When nepheline (NaAlSiO4) is calculated with r²SCAN, the optical dielectric constant calculated with r2SCAN is 2.39.
We ran r²SCAN on KLi2CuMo2O8 in #147 and found that its V/N is 12.9 Å³/atom.